First-principles data

Within DFT-HSE06, an O vacancy near the interface of amorphous HfO2 on amorphous InGa3Zn2O8 (5.8 Å into the amorphous HfO2 from interface 1) (remark: one site in one model; shallow levels aren't counted; a lower structure may be missing) is found to have a most stable charge state over the full E_F range of the a-InGa₃Zn₂O₈ bandgap of 2 e.